According to HSE06, a vanadium-on-molybdenum substitution in Cr3Si-type Mo3Pt (substitution level 1/24) has an average DOS within approximately ±0.4 eV of the Fermi level of 0.811 states/eV per atom.
At the HISS+SOC level, the (100) surface of Sc2In3GaN6 (space group C2/m) (14.4 Å film) shows an E_vac − E_CBM of 3.9 eV.